Calculated properties

## HfTi2Te6 in P-31m, no. 162, +2.4% biaxial strain in the (0001) plane, other dimensions held
rev-vdW-DF2 results
remark: doubtful: the average over energy may be far from the value at the Fermi level itself, and can even change the other way
DOS near EF (about ±0.2 eV): 0.501 states/eV per atom

## Pt2Al3 in P63/mmc, no. 194, at 3 GPa
r2SCAN-L results
DOS near EF (about ±0.2 eV): 0.406 states/eV per atom

## LaPtPb2Si in I4mm, no. 107, -1.2% uniaxial strain along [110]
LAK results
DOS near EF (about ±0.2 eV): 0.274 states/eV per atom

## FeCoB2 in Amm2, no. 38, +2% biaxial strain in the (100) plane
DFT (LDA) results
DOS near EF (about ±0.2 eV): 0.653 states/eV per atom
average band velocity magnitude at EF: 2.115 10⁵ m/s
spin polarization near the Fermi level: -36.53 %
maximum site-projected spin moment: 1.161 μB

## ordered Si0.5Ge0.125Sn0.375 in P3m1, no. 156, +1.6% biaxial strain in the (0001) plane
DFT-PBEsol results
DOS near EF (about ±0.2 eV): 0.039 states/eV per atom
ΔE vs. the undeformed cell: 5.739 meV atom⁻¹
mean biaxial stress (tension positive): 2.256 GPa

## CoPd3 in R-3m, at 15 GPa
OFR2 results
DOS near EF (about ±0.2 eV): 0.954 states/eV per atom
average band velocity magnitude at EF: 3.895 10⁵ m/s
spin polarization near the Fermi level: -41.66 %
maximum site-projected spin moment: 2.004 μB
experiment: CoPd3 (phase not stated) at ambient pressure: ordered moment = 2 μB (for Co, neutron diffraction)

## LaRhAl4Si2 in P4/mmm
vdW-DF3-opt1 results
DOS near EF (about ±0.2 eV): 0.303 states/eV per atom

## CaPd4In2Sn in R-3m, no. 166
DFT-PBEsol results
DOS near EF (about ±0.2 eV): 0.338 states/eV per atom

## PtSn4 in Ccce, +0.5% uniaxial strain along [100]
DFT-HSE06 results
DOS near EF (about ±0.2 eV): 0.235 states/eV per atom
ΔE vs. the undeformed cell: 0.221 meV atom⁻¹
uniaxial stress (tension positive): 0.619 GPa

## TaPtNi2 in P4/mmm
DFT-HSE06 results
DOS near EF (about ±0.2 eV): 0.681 states/eV per atom
average band velocity magnitude at EF: 3.312 10⁵ m/s

## V4Pt in Fmmm, at 12 GPa
r2SCAN-L results
DOS near EF (about ±0.2 eV): 1.123 states/eV per atom

## molybdenum mononitride in P63/mmc, no. 194, +2.4% uniaxial strain along [1-100]
r2SCAN+SOC results
DOS near EF (about ±0.2 eV): 0.369 states/eV per atom
ΔE vs. the undeformed cell: 9.107 meV atom⁻¹
uniaxial stress (tension positive): 12.11 GPa